Calculated properties

a mean-field microkinetic model on rev-vdW-DF2 (worse than guessing on published processes) run on thermal ALD of CoSi2 on Si-terminated CoSi2(111) from Co(tmeda)Cl2, then SiHCl3, then H2, doses: 10 Pa for 2 s then 100 Pa for 10 s then 100 Pa for 10 s, with 5 s purges, tmeda: tetramethylethylenediamine (remark: this model missed its lab check; growth from the precursor alone may be false; the precursor already loosens a ligand as it lands; the model has no sink for the precursor's carbon, so any that stays limits growth; some by-products' volatility is assumed; saturation is unsure, as dense layers rebuild the surface; self-limited growth, off the film's composition) finished: net Co growth per cycle (200 °C) = 1.6 atoms/nm², net Si growth per cycle (200 °C) = 0.98 atoms/nm², net Co growth per cycle (300 °C) = 5.4 atoms/nm², net Si growth per cycle (300 °C) = 3.2 atoms/nm², net Co growth per cycle (400 °C) = 5.2 atoms/nm², net Si growth per cycle (400 °C) = 2.5 atoms/nm²
a mean-field microkinetic model on rev-vdW-DF2 (worse than guessing on published processes) run on thermal atomic layer deposition of CoSi on the Co/Si-terminated (100) surface of CoSi by sequential exposure to Co(acac)2 and SiH2I2, doses: 10 Pa for 2 s then 100 Pa for 10 s, with 5 s purges, acac: acetylacetonate (remark: this model missed its lab check; growth from the precursor alone may be false; the model has no sink for the precursor's carbon, so any that stays limits growth; some by-products' volatility is assumed; no growth of CoSi, with solid SiC favoured; that may be false, as this functional puts deposition too far uphill) finished: net Co growth per cycle (200 °C) = 0.00 atoms/nm², net Si growth per cycle (200 °C) = 0.00 atoms/nm²